First-principles data

Rh$_{4}$P$_{4}$Se$_{3}$S (R3)
functional: HSE03
remark: doubtful: it includes the strain energy of another functional's geometry
formation energy referenced to the P213 phases of RhPSe and RhPS: 10.68 meV per atom